r2SCAN+rVV10 run on La6GaSb2 [P-62m] finished: density of states at the Fermi level = 0.52 per eV per atom